Computed values

PBEsol+D3 run on C₁₂H₁₆CdN₂O₈ (C2/m, No. 12) finished: CBM effective mass = 2.30 m_e
PBEsol run on KTlAu₂I₄ (I222, No. 23), -2.4% biaxial strain in the (010) plane (remark: doubtful) finished: CBM effective mass = 0.79 m_e
LDA run on C₃H₉ClSn (P2₁/m, No. 11) finished: CBM effective mass = 0.66 m_e
mBJ run on C₁₀H₁₄O₄Pt (P1̄, No. 2), at 1.5 GPa finished: CBM effective mass = 3.83 m_e
r2SCAN+rVV10 run on C₄H₁₂I₄N₂ (P1̄, No. 2), at 3 GPa (remark: doubtful) finished: CBM effective mass = 1.14 m_e
vdW-DF-cx run on ordered Mg₀.₅Hg₀.₂₅Zn₀.₂₅S (R3m, No. 160) finished: CBM effective mass = 0.17 m_e
HSE12s run on La2SiO5 (C2/c), -3% biaxial strain in the (001) plane finished: CBM effective mass = 0.71 m_e
PBEsol run on ordered PbZnSe₁.₅Te₀.₅ (P3m1, No. 156) finished: CBM effective mass = 0.55 m_e